| compound | space group | case | theory | remark | result |
|---|---|---|---|---|---|
| RbAmO2F2 | R-3m | (11-20) surface, 8.5 Å film | HSE06 | doubtful | calculated band gap 2.90 eV |
| tetragonal La2ScAg | P4mm | neutral Sc-on-Ag antisite defect, periodic cell with 32 atoms | r2SCAN | - | density of states within about 0.4 eV of the Fermi level 1.371 states/eV per atom |
| orthorhombic BaInAs | Pnma | - | SevenNet-0 (machine-learned potential) | - | elastic Debye temperature 147.4 K |
| L12 VCo3 | - | Al on the vanadium site, site fraction 1/8 | optB86b-vdW | - | density of states within about 0.4 eV of the Fermi level 1.113 states/eV per atom |
| YWN3 | C2/c | - | r2SCAN | - | energy of formation -1.24 eV/atom |
| tetragonal ZrAg2In | P4mm | (110) face, 9.0-Å-thick slab | LDA | - | work function 4.09 eV |
| trigonal Si5C3 | P3m1 | neutral vacant C site (site 2 of 3), periodic cell with 32 atoms | PBEsol | - | density of states within about 0.4 eV of the Fermi level 0.112 states/eV per atom |
| rhombohedral KLuO2 | R-3m | neutral Lu-on-K antisite defect, vs. pure elements, 28 atoms/cell | LDA | doubtful: it includes the strain energy of another functional's geometry | defect formation energy 2.41 eV |
| orthorhombic Ag3PS4 | Pmn2_1 | Ir on the P site, site fraction 1/4 | r²SCAN+SOC | - | substitution energy 1.66 eV |
| tetragonal AgCdHgBSe4 | I-4 | - | PBEsol | - | elastic Debye temperature 200.1 K |
| TiRuPtAl | P4mm | (110) surface, 8.9 Å film | PBEsol | - | work function 4.63 eV |
| tetragonal HfZr6N7 | I4/mmm | O on the N site (site 2 of 4), x_O = 14.3% | r2SCAN | - | density of states within about 0.4 eV of the Fermi level 0.340 states/eV per atom |
| rutile VO2 | P4_2/mnm | Mo on the vanadium site, site fraction 1/8 | optB88-vdW | doubtful: it includes the strain energy of another functional's geometry | substitution energy 1.73 eV |
| D019 WCo3 | P63/mmc | Ge substituting for W, 1 in 6 | PBEsol | - | density of states within about 0.4 eV of the Fermi level 0.956 states/eV per atom; spin polarisation near the Fermi level -1.23 %; largest spin moment on one atom 0.073 μB |
| Ta2Fe3Sn | P63/mmc | In substituting for Sn, 1 in 6 | mTASK | doubtful: the cells may be in different spin or electronic states, so their differences needn't come from the stated change | density of states within about 0.4 eV of the Fermi level 0.778 states/eV per atom; spin polarisation near the Fermi level 23.40 %; net spin moment of the cell 39.89 μB |
| monoclinic CdZn4S2Te3 | Cm | (010) face, 6.2-Å-thick slab | HISS | - | ionization energy 6.33 eV |
| WGe2 | - | (101) thin film, thickness ≈ 12 Å | MVS | - | density of states within about 0.2 eV of the Fermi level 0.354 states/eV per atom |
| tetragonal KNa2VO4 | I-42m | (100) face, 14.3-Å-thick slab | HSE03 | - | ionization energy 6.91 eV |
| Ba2AuGa3Ge4 | P-4m2 | neutral Au-on-Ga antisite (5-fold site), 40-atom cell | SCAN+rVV10 | - | density of states within about 0.4 eV of the Fermi level 0.320 states/eV per atom |
| MgCu3Zn2 | P63/mmc | (10-10) surface, 7.2 Å film | PBEsol | - | work function 4.49 eV |
| tetragonal Cs2LiAgBr3Cl | P4mm | - | HSE06 | - | calculated band gap 3.28 eV |
| tetragonal Ni3Sn | I4/mmm | (100) face, 7.5-Å-thick slab | PBEsol | - | surface energy 1.96 J/m2 |
| orthorhombic YTaN2O | Pmc2_1 | (010) face, 6.1-Å-thick slab | SevenNet-0 (machine-learned potential) | - | surface energy 0.60 J/m2 |
| Ru2PtGa3 | P4/mmm | - | r2SCAN | - | lattice constant a 3.046 Å; lattice constant c 8.953 Å |
| cubic NbPtCu4 | F-43m | - | rMS-RPBEl | doubtful: the average over energy may be far from the value at the Fermi level itself, and can even change the other way | density of states within about 0.4 eV of the Fermi level 0.472 states/eV per atom |
| tetragonal Cr8N | P4_2/mnm | (100) face, 12.4-Å-thick slab | r2SCAN | - | density of states within about 0.2 eV of the Fermi level 0.901 states/eV per atom |
| Ba2HfS4 | P21/m | P substituting for S (site 1 of 3), 1 in 16 | r2SCAN | - | net spin moment of the cell 1 μB; largest spin moment on one atom 0.482 μB |
| cubic MnTe2 | Pa-3 | (001) face, 6.3-Å-thick slab | HSE06 | - | calculated band gap 0.00 eV |
| orthorhombic V3Cr3Mn2 | Pmmm | neutral vacant vanadium site (site 3 of 3), periodic cell with 32 atoms | r2SCAN | - | density of states within about 0.4 eV of the Fermi level 0.724 states/eV per atom |
| monoclinic Sc3Cu7Zn2 | C2/m | neutral vacant Sc site (16-fold site), vs. pure elements, 36 atoms/cell | PET-MAD-S 1.6 (machine-learned potential) | - | defect formation energy 2.23 eV |
| monoclinic Zr4Ga2Se3S5 | Cm | - | PBEsol | - | energy of formation -1.27 eV/atom |
| Ta4FeCo | I422 | (100) surface, 6.0 Å film | HISS | - | calculated band gap 0.00 eV |